r²SCAN run on Si substituting for Ru at the Σ3 (112)[1-10] symmetric tilt grain boundary in CsCl-type RuAl, substituting on the most open Ru site, one solute atom per 0.87 nm² (remark: not checked against measurements; the host has moments that may be an artifact) finished: E_seg relative to a substitutional site in bulk RuAl (negative if bound) = -0.13 eV